Simulation summary

Task: estimate the r2SCAN result for Ca2Pd3Zn (R-3m).
Answer: cell volume per atom 18.6 Å3/atom

Task: estimate the r2SCAN result for InNiLa4 (P2_1/m, No. 11).
Answer: Vzz(Ni) 6.19 ×10²¹ V/m², ηQ(Ni) 0.50, magnitude of CQ(Ni) 24.2 MHz, highest ν_NQR(Ni) 12.6 MHz, Vzz(In) -2.28 ×10²¹ V/m² and ηQ(In) 0.58

Task: estimate the r2SCAN+rVV10 result for UHSe2 (R3m, No. 160).
Answer: Vzz(H) -0.59 ×10²¹ V/m², ηQ(H) 0.00, magnitude of CQ(H) 0.041 MHz and highest ν_NQR(H) 0.031 MHz

Q: What does r2SCAN give for RhPt2Zn8 (Immm)?
A: The mean Bader charge on rhodium atoms is -0.74 e, the mean Bader charge on platinum atoms is -1.14 e and the mean Bader charge on zinc atoms is 0.38 e.

Q: What does r2SCAN+U give for MnBiTeO6 (P2_1/c, No. 14)?
A: The largest on-site spin moment (sphere-integrated) is 3.32 μ_B and the energy of the lowest competing magnetic order relative to the lowest altermagnetic order is -0.9 meV per magnetic atom.

Q: What does r2SCAN give for Th2Ag (I4/mcm)?
A: The formation enthalpy is -0.06 eV/atom.

Q: What does r2SCAN+rVV10 give for Rb3HClF (P2_1/m, No. 11)?
A: The formation enthalpy is -1.80 eV/atom.

Task: estimate the r2SCAN+rVV10 shifted to the HSE06 gap result for PdTl2Br3Cl (Amm2, No. 38).
Answer: theoretical absorption threshold measured from the band-gap energy 1.67 eV, lowest photon energy with direct absorption coefficient α_dir ≥ 10 μm⁻¹ 3.67 eV, α_dir(589 nm) 0.00 per μm and photovoltaic efficiency limit of a 0.5 μm film from direct optical transitions 4.1 %

Q: What does r2SCAN give for δ-TiH2 (Fm-3m)?
A: The ε2^inter(3 eV) is 11 and the ε2^inter(5 eV) is 3.7.

Q: What does r2SCAN+U give for Mn2CoSr4O9 (P1, No. 1)?
A: The conduction-band effective mass is 21.00 m_e.

Q: What does HSE06 give for CsK3Cd2Sn2 (Pm)?
A: The theoretical minimum direct energy gap is 0.70 eV, the theoretical band gap including spin-orbit coupling is 0.43 eV and the theoretical minimum vertical band gap in the presence of SOC is 0.70 eV.

Task: estimate the r2SCAN+rVV10 result for La8Ge3AsTe4 (R-3m, No. 166).
Answer: shortest La–Ge bond length 3.07 Å, shortest La–As bond length 3.09 Å and shortest La–Te bond length 3.29 Å